{"formula": "Ga at an W site in a-WN", "case": "averaged over sites", "xc": "DFT (r2SCAN)", "remark": "a learned potential made the glass", "Bader charge of Ga [e]": 1.20, "V_Bader(Ga) [Å3]": 10.3, "μ(Ga) [μ_B]": 0.0, "nearest-neighbor distance of Ga [angstrom]": 1.96}
{"formula": "O-terminated TiN(111) (1 ML of O on the sites of the next N layer, with H on one third of the O atoms)", "case": "Ga atom (bonded to 3 C, and to O of the surface) of intact adsorbed GaMe3, coverage = 1.08/nm2", "xc": "r2SCAN on r2SCAN+rVV10 geometries", "remark": "an idealized termination; the hole is probably overscreened in this small cell", "Bader charge on Ga in the core-hole state, including the charge of the hole [e]": 1.64, "Bader electrons gained by the adsorbate upon core-hole creation (overestimates the charge transfer)": 0.32}
{"formula": "wurtzite gallium nitride", "case": "H in an interstitial position (H_i), net charge +1 e", "xc": "DFT (r2SCAN)", "mean Bader charge per atom for 2 Ga atoms lying 4.3 Å from the defect center [e]": 1.61, "QTAIM charge of a single N atom 4.3 Å away from the defect centre [e]": -1.66}
{"formula": "zinc-blende gallium phosphide", "case": "P self-interstitial (P_i), charge +1, atom: Ga with 3 P at 2.22 to 2.26 Å, 2.2 Å from the defect", "xc": "DFT (r2SCAN)", "ground-state partial charge on gallium from Bader analysis [e]": 0.72, "Ga Bader charge variation ΔQ with respect to the perfect lattice [e]": -0.08}
{"formula": "scandium trialuminide", "sg": "Pm-3m", "case": "substitutional Ga on the Sc site at a superlattice intrinsic stacking fault on the (111) plane, R = 1/3[-1-12]", "xc": "DFT (r2SCAN)", "Q_Bader(Ga), site nearest the fault plane [e]": -0.58, "shortest interatomic distance from Ga at the site adjacent to the fault plane (closest site) [angstrom]": 2.805, "Bader charge of Ga far from the fault [e]": -0.49, "nearest-neighbor distance of Ga far from the fault [angstrom]": 2.847, "relaxation volume Ω_rel in the bulk-like region distant from the fault [Å3]": 0.9}
{"formula": "one Ga atom on free-standing monolayer h-BN with a six-atom hole (one ring)", "case": "where it lands", "xc": "r2SCAN+rVV10", "Bader charge of Ga [e]": 0.81, "Hirshfeld spin population of Ga, N↑ − N↓ [μ_B]": 0.23, "net spin moment [μ_B]": 1, "minimum Ga–N separation [angstrom]": 1.90, "minimum Ga–B separation [angstrom]": 2.22}
{"formula": "bare a-InGaZnO4 surface", "case": "surface Ga atom (bonded to 4 O, and to C of the adsorbate; 1.6 Å below the adsorbate-free surface's top heavy atom) beside intact adsorbed (3-dimethylaminopropyl)dimethylindium, coverage = 0.86/nm2", "xc": "r2SCAN on r2SCAN+rVV10 geometries", "remark": "one small patch, and a learned potential made the glass; partly dissociated, with a bond stretched by over 18%; at best metastable, as a reacted form is lower", "Bader effective charge of gallium in the ground state [e]": 1.72, "Bader charge on Ga in the core-hole state, including the charge of the hole [e]": 2.05}
{"formula": "B1 magnesium oxide", "case": "Ga-for-Mg substitution (Ga_Mg), charge -1, atom: Ga with 6 O at 2.30 to 2.32 Å and 8 Mg at 2.96 to 2.97 Å, part of the defect", "xc": "DFT (r2SCAN)", "ground-state partial charge on gallium from Bader analysis [e]": 0.72}
{"formula": "zinc-blende gallium arsenide", "case": "pair made of a Ga monovacancy and an As-on-Ga antisite (V_Ga–As_Ga), charge -1, atom: Ga with 4 As at 2.42 to 2.48 Å, 3.9 Å from the defect", "xc": "DFT (r2SCAN)", "ground-state partial charge on gallium from Bader analysis [e]": 0.64, "Ga Bader charge variation ΔQ with respect to the perfect lattice [e]": -0.03}
{"formula": "monoclinic gallium oxide", "case": "pair made of a Ge-for-Ga substitution and a C-for-O substitution (Ge_Ga–C_O), charge -1, on the O site with 4 Ga at 1.87 to 2.07 Å and the Ga site with 4 O at 1.84 to 1.87 Å, atom: Ga with 1 C at 1.95 Å and 5 O at 1.96 to 2.23 Å, 1.9 Å from the defect", "xc": "DFT (r2SCAN)", "ground-state partial charge on gallium from Bader analysis [e]": 1.81, "Ga Bader charge variation ΔQ with respect to the perfect lattice [e]": -0.19}
{"formula": "one Ga atom on free-standing monolayer 1H-MoS2 with one Mo vacancy", "case": "where it lands", "xc": "r2SCAN+rVV10", "Bader charge of Ga [e]": 1.31, "Hirshfeld spin population of Ga, N↑ − N↓ [μ_B]": 0.09, "net spin moment [μ_B]": 3, "minimum Ga–S separation [angstrom]": 2.45}
{"formula": "an extra Ga atom in fluorosilicate glass (SiOF) with 7% F", "case": "charge +1, mean over cells' lowest sites", "xc": "DFT (r2SCAN)", "remark": "the glass is a bond-switching model", "Bader charge of Ga [e]": 0.91, "net spin moment [μ_B]": 0}
{"formula": "amorphous Al2O3 with 7.2 OH per nm²", "case": "Ga atom (bonded to 3 Cl, and to O of the surface) of intact adsorbed GaCl3, coverage 0.90 per nm²", "xc": "r2SCAN on r2SCAN+rVV10 geometries", "remark": "one small patch, and a learned potential made the glass; the surface is metastable, as it has a lower form; a bond of the surface opens", "Bader effective charge of gallium in the ground state [e]": 1.68, "Bader charge on Ga in the core-hole state, including the charge of the hole [e]": 2.00, "Bader electrons gained by the adsorbate upon core-hole creation (overestimates the charge transfer)": 0.16}
{"formula": "(2×2)-O_hcp/Ru(0001) at θ_O = 0.25", "case": "Ga atom (bonded to 3 C, and to O of the surface) of intact adsorbed GaEt3, coverage = 0.99/nm2", "xc": "r2SCAN on r2SCAN+rVV10 geometries", "remark": "at best metastable, as a reacted form is lower", "Bader effective charge of gallium in the ground state [e]": 1.31, "Bader charge on Ga in the core-hole state, including the charge of the hole [e]": 1.57, "Bader electrons gained by the adsorbate upon core-hole creation (overestimates the charge transfer)": 0.42}
{"formula": "gallium interstitial in hydrogenated silicon nitride glass (SiN:H), 20 at.% hydrogen", "case": "charge state +1, ground-state site in each structural model, averaged over models", "xc": "DFT (r2SCAN)", "remark": "the glass is a bond-switching model; the guest binds to a flaw of the glass in some cells", "Bader charge of Ga [e]": 1.01, "net spin moment [μ_B]": 0}
{"formula": "CuAu-I ordered GaInAs2", "case": "As-on-In antisite (As_In), In and Ga in alternate (001) planes (the real alloy is mostly random), charge +2, atom: Ga with 4 As at 2.45 to 2.57 Å, 4.2 Å from the defect", "xc": "DFT (r2SCAN)", "ground-state partial charge on gallium from Bader analysis [e]": 0.67, "Ga Bader charge variation ΔQ with respect to the perfect lattice [e]": -0.01}
{"formula": "clean Mo(110)", "case": "Ga atom (in C2H6Ga; bonded to 2 C, and to 4 Mo of the surface) of the adsorbed product of the step GaMe3 → GaMe2* + Me*, coverage = 0.89/nm2", "xc": "r2SCAN on r2SCAN+rVV10 geometries", "remark": "the product may have lower forms", "Bader effective charge of gallium in the ground state [e]": 0.49, "Bader charge on Ga in the core-hole state, including the charge of the hole [e]": 0.39, "Bader electrons gained by the adsorbate upon core-hole creation (overestimates the charge transfer)": 1.03}
{"formula": "Ga/1T-SnS2 monolayer with one upper-face S monovacancy (one Ga atom, no substrate)", "case": "at the site where it settles coming from above", "xc": "r2SCAN+rVV10", "Bader charge of Ga [e]": 0.52, "Hirshfeld spin population of Ga, N↑ − N↓ [μ_B]": 0.00, "net spin moment [μ_B]": 1, "minimum Ga–S separation [angstrom]": 2.67, "minimum Ga–Sn separation [angstrom]": 2.84}
{"formula": "interstitial Ga in amorphous Si2N2O", "case": "q = +1 e, averaged over the simulation cells", "xc": "DFT (r2SCAN)", "remark": "a learned potential made the glass", "atoms-in-molecules charge of Ga at the migration TS [e]": 0.77, "total magnetisation at the diffusion saddle point [μ_B]": 0, "distance from Ga to its nearest atom at the transition state of migration [angstrom]": 2.07, "host strain energy at the saddle point of the hop [eV]": 1.86}
{"formula": "wurtzite ZnO", "sg": "P63mc", "case": "Ga on Zn's site next to Na on Zn's site, charge 0, atom: Ga with 4 O at 1.83 to 1.88 Å, part of the defect", "xc": "DFT (r2SCAN)", "ground-state partial charge on gallium from Bader analysis [e]": 1.86}
{"formula": "interstitial Ga in amorphous SiO2", "case": "charge state 0, ground-state site in each structural model, averaged over models", "xc": "DFT (r2SCAN)", "remark": "a learned potential made the glass", "Bader charge of Ga [e]": 0.46, "net spin moment [μ_B]": 1}
{"formula": "clean RuAl(110) slab", "case": "Ga atom (in C2H5Ga; bonded to C, and to 2 Ru and 2 Al of the surface) of reacted GaEt3 (split into C2H5Ga (on Al and Ru) and 2 × C2H5 (on Ru)), coverage = 1.00/nm2", "xc": "r2SCAN on r2SCAN+rVV10 geometries", "remark": "other products may be lower", "Bader effective charge of gallium in the ground state [e]": 0.46, "Bader charge on Ga in the core-hole state, including the charge of the hole [e]": 0.29, "Bader electrons gained by the adsorbate upon core-hole creation (overestimates the charge transfer)": 1.15}
{"formula": "single Ga adatom on a free-standing pristine 1T-HfS2 monolayer", "case": "adatom at its binding site", "xc": "r2SCAN+rVV10", "Bader charge of Ga [e]": 0.70, "minimum Ga–S separation [angstrom]": 2.67}
{"formula": "interstitial Ga in amorphous SiBCN containing 8% H", "case": "charge state +1, ground-state site in each structural model, averaged over models", "xc": "DFT (r2SCAN)", "remark": "the glass is a bond-switching model; the guest binds to a flaw of the glass in some cells", "Bader charge of Ga [e]": 0.99, "net spin moment [μ_B]": 0}
{"formula": "α-cristobalite SiO2(101) with 4.9 single silanols per nm²", "case": "Ga atom (in CH4GaO; bonded to O and C, and to 2 O of the surface) of the adsorbed product of the step O-GaMe2* + H2O → O-GaMe(OH)* + CH4 (earlier: GaMe3 binds at O-H and loses Me as CH4), coverage 0.61 per nm²", "xc": "r2SCAN on r2SCAN+rVV10 geometries", "remark": "the product may have lower forms", "Bader effective charge of gallium in the ground state [e]": 1.69, "Bader charge on Ga in the core-hole state, including the charge of the hole [e]": 2.06, "Bader electrons gained by the adsorbate upon core-hole creation (overestimates the charge transfer)": 0.25}
{"formula": "HZO", "sg": "Pc", "case": "pair made of a N-for-O substitution and a Ga-for-Hf substitution (N_O–Ga_Hf), polar orthorhombic phase, Hf and Zr in alternate (001) planes, charge -2, on the O site with 2 Hf at 2.12 to 2.24 Å and 2 Zr at 2.15 to 2.26 Å, atom: Ga with 4 O at 1.94 to 2.30 Å and 1 N at 1.95 Å, part of the defect", "xc": "DFT (r2SCAN)", "ground-state partial charge on gallium from Bader analysis [e]": 1.88}
{"formula": "InN", "sg": "P63mc", "case": "Ga on In's site at the inversion domain boundary of the type IDB* on (10-10), charge 0", "xc": "DFT (r2SCAN)", "Q_Bader(Ga), site nearest the fault plane [e]": 1.64, "shortest interatomic distance from Ga at the site adjacent to the fault plane (closest site) [angstrom]": 1.979, "Bader charge of Ga far from the fault [e]": 1.64, "nearest-neighbor distance of Ga far from the fault [angstrom]": 1.989, "relaxation volume Ω_rel in the bulk-like region distant from the fault [Å3]": -9.6}
{"formula": "SiC", "sg": "P63mc", "case": "Ga on Si's site at the double Shockley stacking fault (6,2) on (0001), 4H polytype, Zhdanov numbers counted towards the Si face, charge -1", "xc": "r2SCAN (VASP)", "Q_Bader(Ga), site nearest the fault plane [e]": 1.3, "distance from Ga on the site closest to the fault plane to its nearest C neighbor [angstrom]": 1.993, "off-center displacement of Ga at the site closest to the fault plane [angstrom]": 0.00, "Bader charge of Ga far from the fault [e]": 1.3, "d_min(Ga–C) far from the fault [angstrom]": 1.995, "off-site shift Δr(Ga) at a site remote from the fault [angstrom]": 0.00}
{"formula": "2×1-reconstructed Si(100) slab with both atoms of every dimer singly F-terminated", "case": "Ga atom (in C2H6Ga; bonded to 2 C, and to Si of the surface) of reacted GaMe3 (split into C2H6Ga (on Si) and CH3 (on Si)), coverage = 0.85/nm2", "xc": "r2SCAN on r2SCAN+rVV10 geometries", "remark": "other products may be lower", "Bader effective charge of gallium in the ground state [e]": 1.07, "Bader charge on Ga in the core-hole state, including the charge of the hole [e]": 1.10, "Bader electrons gained by the adsorbate upon core-hole creation (overestimates the charge transfer)": 0.59}
{"formula": "one Ga atom on free-standing graphene with a six-atom hole (one ring) whose 6 rim atoms each carry one H", "case": "where it lands", "xc": "r2SCAN+rVV10", "Bader charge of Ga [e]": 0.47, "Hirshfeld spin population of Ga, N↑ − N↓ [μ_B]": 0.24, "net spin moment [μ_B]": 1, "minimum Ga–C separation [angstrom]": 2.48}